{"compound": "Ge38As31Te31 glass (at.%)", "method": "r²SCAN+rVV10", "remark": "a learned potential made the glass; its conductivities tend to be high", "Cahill-Pohl lower limit to the thermal conductivity at 300 K [W/(m·K)]": 0.34, "high-temperature limit of the Cahill-Pohl minimum thermal conductivity [W/(m·K)]": 0.35, "longitudinal speed of sound [km s⁻¹]": 2.79, "transverse speed of sound [km s⁻¹]": 1.54}
{"compound": "Ge11Sb51Te38 glass (at.%)", "method": "r²SCAN with HSE06's shift", "remark": "a learned potential made the glass; this method failed a lab check: Tauc gap, between like materials", "calculated Tauc-plot optical bandgap [eV]": 0.253}
{"compound": "Sb43Se57 glass (at.%)", "method": "r²SCAN+rVV10", "remark": "a learned potential made the glass", "mean Born effective charge (BEC) on antimony atoms [e]": 3.22, "mean Born effective charge (BEC) on selenium atoms [e]": -2.44}
{"compound": "amorphous Sn48In30Ga22 oxide", "method": "r²SCAN+rVV10", "remark": "a learned potential made the glass; this method failed its lab check; its conductivities tend to be low", "Allen-Feldman thermal conductivity at 600 K [W/(m·K)]": 0.914}
{"compound": "amorphous Si38Zr36La26 oxide", "method": "r²SCAN+rVV10", "remark": "a learned potential made the glass; this method failed its lab check; its conductivities tend to be low", "Allen-Feldman thermal conductivity at 100 K [W/(m·K)]": 0.387, "Allen-Feldman thermal conductivity at 150 K [W/(m·K)]": 0.524, "Allen-Feldman thermal conductivity at 200 K [W/(m·K)]": 0.620, "Allen-Feldman thermal conductivity at 250 K [W/(m·K)]": 0.687, "Allen-Feldman thermal conductivity at 400 K [W/(m·K)]": 0.798, "Allen-Feldman thermal conductivity at 500 K [W/(m·K)]": 0.835}
{"compound": "amorphous HfAl2O5", "method": "r²SCAN+rVV10", "remark": "a learned potential made the glass", "mean Born effective charge (BEC) on aluminum atoms [e]": 2.91, "mean Born effective charge (BEC) on hafnium atoms [e]": 4.62, "mean Born effective charge (BEC) on oxygen atoms [e]": -2.08}
{"compound": "(TiO2)0.889(Nb2O5)0.111 glass", "method": "r²SCAN+rVV10", "remark": "a learned potential made the glass", "ρ [g cm⁻³]": 4.11}
{"compound": "(In2O3)0.757(SnO2)0.108(Ga2O3)0.045(ZnO)0.09 glass", "method": "r²SCAN+rVV10", "remark": "a learned potential made the glass", "Cahill-Pohl lower limit to the thermal conductivity at 300 K [W/(m·K)]": 0.90, "high-temperature limit of the Cahill-Pohl minimum thermal conductivity [W/(m·K)]": 1.0, "longitudinal speed of sound [km s⁻¹]": 4.99, "transverse speed of sound [km s⁻¹]": 2.50}
{"compound": "Ge32Sb37Te31 glass (at.%)", "method": "r²SCAN with HSE06's shift", "remark": "a learned potential made the glass", "refractive index at a wavelength of 1550 nm": 5.293}
{"compound": "Si0.61Sr0.39O1.29N0.21 glass", "method": "r²SCAN with HSE06's shift", "remark": "a learned potential made the glass", "calculated Tauc-plot optical bandgap [eV]": 5.341, "refractive index at a wavelength of 633 nm": 1.678}
{"compound": "Si17Se83 glass (at.%)", "method": "r²SCAN+rVV10", "remark": "a learned potential made the glass", "harmonic cV at 100 K [kJ/(kg K)]": 0.227, "harmonic cV at 150 K [kJ/(kg K)]": 0.272, "harmonic cV at 200 K [kJ/(kg K)]": 0.299, "harmonic cV at 250 K [kJ/(kg K)]": 0.316, "harmonic cV at 300 K [kJ/(kg K)]": 0.326, "harmonic cV at 400 K [kJ/(kg K)]": 0.337}
{"compound": "(In2O3)0.579(Al2O3)0.175(ZnO)0.246 glass", "method": "r²SCAN+rVV10", "remark": "a learned potential made the glass", "ρ [g cm⁻³]": 6.145, "tensile modulus [GPa]": 111.219, "cation coordination number (mean)": 5.291, "average distance between bonded atoms [Å]": 2.083, "ΔE_form [eV per atom]": -2.040}
{"compound": "glassy Cu57Ta37Zr6 (at.%)", "method": "r2SCAN meta-GGA", "remark": "a learned potential made the glass; the alloy has partly unmixed", "harmonic cV at 500 K [kJ/(kg K)]": 0.226, "harmonic cV at 600 K [kJ/(kg K)]": 0.227}
{"compound": "amorphous GeO2", "system": "Ta on Ge's site, mean over sites, Fermi level at the valence band's top, against bcc Ta and Ge", "method": "r2SCAN meta-GGA", "remark": "the same calculation in HSE06 failed its lab check; a learned potential made the glass", "defect formation enthalpy in charge state +1 [eV]": -6.03, "defect formation enthalpy in charge state 0 [eV]": -2.29, "defect formation enthalpy in charge state -1 [eV]": 0.77}
{"compound": "amorphous La55Si36Ti9 oxide", "method": "r2SCAN meta-GGA", "remark": "a learned potential made the glass", "calculated electronic band gap taking tail states into account [eV]": 3.814}
{"compound": "amorphous Hf53Sr47 oxide", "method": "r²SCAN+rVV10", "remark": "a learned potential made the glass", "high-frequency relative permittivity (ε∞)": 3.59, "zero-frequency dielectric constant": 14.4}
{"compound": "amorphous In58Sn27Ga15 oxide", "method": "r²SCAN+rVV10", "remark": "a learned potential made the glass", "ρ [g cm⁻³]": 6.629, "tensile modulus [GPa]": 116.966, "cation coordination number (mean)": 5.617, "average distance between bonded atoms [Å]": 2.101, "ΔE_form [eV per atom]": -1.808}
{"compound": "O66.67Hf16.67Si16.67 glass", "system": "Ag-on-Hf substitution (AgHf), averaged over sites", "method": "r2SCAN meta-GGA", "remark": "the same calculation in HSE06 failed its lab check; a learned potential made the glass", "trap level Et − Ev (-1/0) [eV]": 0.58, "trap level Et − Ev (-2/-1) [eV]": 1.33, "trap level Et − Ev (-3/-2) [eV]": 1.66, "trap level Et − Ev (-2/0) [eV]": 0.95, "trap level Et − Ev (-3/-1) [eV]": 1.49}
{"compound": "Fe59Si18P23 glass (at.%)", "method": "r2SCAN meta-GGA", "remark": "a learned potential made the glass", "harmonic cV at 100 K [kJ/(kg K)]": 0.245, "harmonic cV at 150 K [kJ/(kg K)]": 0.356, "harmonic cV at 200 K [kJ/(kg K)]": 0.421, "harmonic cV at 250 K [kJ/(kg K)]": 0.461, "harmonic cV at 300 K [kJ/(kg K)]": 0.485, "harmonic cV at 400 K [kJ/(kg K)]": 0.512}
{"compound": "Ge36Se64 glass (at.%)", "method": "a learned potential", "ρ [g cm⁻³]": 4.139, "number density n [atoms/nm³]": 32.502, "mean coordination number (MCN)": 2.718}
{"compound": "Si33Te67 glass (at.%)", "method": "r²SCAN+rVV10", "remark": "a learned potential made the glass", "high-frequency relative permittivity (ε∞)": 8.47, "zero-frequency dielectric constant": 11.4}
{"compound": "Ge41Te33S26 glass (at.%)", "method": "r²SCAN with HSE06's shift", "remark": "a learned potential made the glass; this method failed a lab check: Tauc gap, between like materials", "calculated Tauc-plot optical bandgap [eV]": 0.697}
{"compound": "(Al2O3)0.437(SiO2)0.413(P2O5)0.151 glass", "method": "r²SCAN+rVV10", "remark": "a learned potential made the glass", "high-frequency relative permittivity (ε∞)": 2.44, "zero-frequency dielectric constant": 6.17}
{"compound": "(Al2O3)0.39(SiO2)0.412(Li2O)0.081(SrO)0.118 glass", "method": "r²SCAN+rVV10", "remark": "a learned potential made the glass; this method failed its lab check; its conductivities tend to be low", "κAF(300 K) [W/(m·K)]": 1.03, "thermal diffusivity κ/(ρc) at 300 K [mm²/s]": 0.482}